PBE run on In2Hf2O7 (C2/m), +0.75% shear strain between [010] and [100] finished: ⟨d_NN⟩ = 2.000 angstrom, minimum first-shell distance around In = 2.128 angstrom, distance from In to its farthest first-shell neighbor = 2.312 angstrom
PBE run on WO2 (P2_1/c, monoclinic), on the lattice of ZrO2 finished: ⟨d_NN⟩ = 2.094 angstrom, mean W-site bond distance (CN = 7) = 2.169 angstrom
PBEsol run on Pd2B (I4/mcm, tetragonal), on the lattice of Ni2B finished: ⟨d_NN⟩ = 2.108 angstrom, mean Pd-site bond distance (CN = 15) = 2.442 angstrom
LDA run on CrMnV2O8 (C2/m), +1% biaxial strain in the (001) plane, other dimensions held finished: ⟨d_NN⟩ = 1.740 angstrom, minimum first-shell distance around Cr = 1.890 angstrom, distance from Cr to its farthest first-shell neighbor = 1.953 angstrom